Within TASK on r2SCAN geometries, InAlP2 (P-4m2) with C on 3.12% of the P sites (6.8×10²⁰ cm⁻³) (ordered alloy, periodic array of neutral dopants, at the undoped r2SCAN lattice, no spin-orbit coupling) (remark: the same calculation in HSE06 missed its lab check; the band edge that is followed isn't the host's outermost in this method) is found to have a calculated energy gap change due to doping, between the band edges of host character of -0.013 eV. rutile GeO2 (P42/mnm) with a 6.25% Ce fraction on the Ge sublattice (2.2×10²¹ cm⁻³) (neutral dopants in periodic images, cell of undoped host at r2SCAN, D_2h, no SOC) was studied in TASK on r2SCAN geometries (remark: the same calculation in HSE06 missed its lab check; another form is close in energy, and other methods may prefer it; other states lie between the host-like edges), where its calculated energy gap change due to doping, between the band edges of host character equals 0.358 eV. Within TASK on r2SCAN geometries, Zn2SnO4 (P4122) with H on 1.56% of the O sites (7.7×10²⁰ cm⁻³) (periodic array of neutral dopants, site beside 3 Zn and 1 Sn, at the undoped r2SCAN lattice, site symmetry 1, no spin-orbit coupling) (remark: the same calculation in HSE06 missed its lab check) is found to have a calculated energy gap change due to doping, between the band edges of host character of 0.090 eV. heavily Sr-doped ZnO (P6₃mc) at a doping level of 5.9×10²⁰ cm⁻³ (1.39% of Zn replaced) (periodic charge-neutral doping, pristine r2SCAN lattice constants, SOC not included) was studied in TASK on r2SCAN geometries (remark: the same calculation in HSE06 missed its lab check), where its calculated energy gap change due to doping, between the band edges of host character equals 0.041 eV. rutile GeO2 (P42/mnm) with a 4.17% Mo fraction on the Ge sublattice (1.5×10²¹ cm⁻³) (periodic charge-neutral doping, pristine r2SCAN lattice constants, SOC not included) was studied in r²SCAN (remark: not checked against measurements; other states lie between the host-like edges), where its calculated energy gap change due to doping, between the band edges of host character equals 0.215 eV. Zn-substituted InSb (F-43m, 1.56% Zn occupancy on the In site, 2.3×10²⁰ cm⁻³) (without spin-orbit coupling, r2SCAN+rVV10 cell size and shape kept as before doping, periodically spaced neutral dopants) was studied in TASK on r2SCAN geometries (remark: the same calculation in HSE06 missed its lab check), where its calculated energy gap change due to doping, between the band edges of host character equals -0.001 eV. γ-InSe (R3m) doped with Zn on 3.12% of the In sites (5.3×10²⁰ cm⁻³) (layered bulk, q = 0 dopants in a periodic supercell, site adjacent to 3 Se and 1 In on the −z side of its layer, cell fixed at the host r2SCAN+rVV10 lattice, dopant site 3m, spin-orbit coupling not included) was studied in r2SCAN on r2SCAN+rVV10 geometries (remark: the same calculation in HSE06 missed its lab check; another form is close in energy, and other methods may prefer it), where its calculated energy gap change due to doping, between the band edges of host character equals -0.045 eV. Within TASK on r2SCAN+rVV10 geometries, 2H-MoS2 (P63/mmc) with Zr on 4.17% of the Mo sites (7.7×10²⁰ cm⁻³) (bulk layered crystal, periodic array of neutral dopants, at the undoped r2SCAN+rVV10 lattice, no spin-orbit coupling) (remark: not checked against measurements; the band edge that is followed isn't the host's outermost in this method; its carriers just fill a band of the ordered array, and might be free in a random alloy) is found to have a calculated energy gap change due to doping, between the band edges of host character of -0.103 eV.